First-principles data

crystal	space group	method	result
LiMg2AlTeSe2S	R-3m	DFT (r2SCAN)	crystallographic density Dx 3.62 g/cm^3; formation energy with respect to competing phases 83 meV atom⁻¹; cohesive energy (E_coh) 3.60 eV/atom
hexagonal Li2CoN	P6/mmm, #191	DFT (r2SCAN)	crystallographic density Dx 3.33 g/cm^3; formation energy with respect to competing phases 18 meV atom⁻¹; cohesive energy (E_coh) 3.51 eV/atom; D(EF) 0.09 per eV per atom
monoclinic Na2LuScO4	C2/m, #12	r2SCAN+rVV10	crystallographic density Dx 5.60 g/cm^3; cohesive energy (E_coh) 5.92 eV/atom
tetragonal Hf2CuSi2PSe	P4/nmm, #129	r2SCAN+rVV10	crystallographic density Dx 8.59 g/cm^3; formation energy with respect to competing phases 14 meV atom⁻¹; cohesive energy (E_coh) 5.67 eV/atom; D(EF) 0.12 per eV per atom
CaY4AgAlBi	Fmmm	DFT (r2SCAN)	crystallographic density Dx 5.53 g/cm^3; cohesive energy (E_coh) 3.92 eV/atom; D(EF) 0.698 per eV per atom
cubic FeRuRhGe	F-43m, #216	DFT (r2SCAN)	crystallographic density Dx 10.31 g/cm^3; formation energy with respect to competing phases 2 meV atom⁻¹; cohesive energy (E_coh) 5.39 eV/atom; D(EF) 0.49 per eV per atom
orthorhombic KInH4	Pnma, #62	DFT (r2SCAN)	crystallographic density Dx 2.59 g/cm^3; formation energy with respect to competing phases 32 meV atom⁻¹; cohesive energy (E_coh) 2.22 eV/atom
BaAuC4	P6/mmm	r2SCAN+rVV10	crystallographic density Dx 6.46 g/cm^3; formation energy with respect to competing phases -11 meV atom⁻¹; cohesive energy (E_coh) 6.44 eV/atom; D(EF) 0.31 per eV per atom
monoclinic K6FeSb5S12	C2, #5	r2SCAN+rVV10	crystallographic density Dx 3.11 g/cm^3; formation energy with respect to competing phases 42 meV atom⁻¹; cohesive energy (E_coh) 3.41 eV/atom
trigonal SmZr2N3	P-3m1, #164	DFT (r2SCAN)	crystallographic density Dx 7.88 g/cm^3; formation energy with respect to competing phases 12 meV atom⁻¹; D(EF) 0.27 per eV per atom
cubic antiperovskite Ni3ZnN	-	DFT (r2SCAN)	crystallographic density Dx 8.18 g/cm^3; formation energy with respect to competing phases -9 meV atom⁻¹; D(EF) 0.48 per eV per atom
orthorhombic KLiO	Cmce, #64	r2SCAN+rVV10	crystallographic density Dx 2.41 g/cm^3; formation energy with respect to competing phases 7 meV atom⁻¹; cohesive energy (E_coh) 3.40 eV/atom